Simulation summary

With PBEsol, we obtain for ordered CoSi0.25Ge0.75(010) surface [Cm] (9.1 Å slab) an electronic DOS in a window of about ±0.2 eV centered on the Fermi energy of 0.787 states/eV per atom.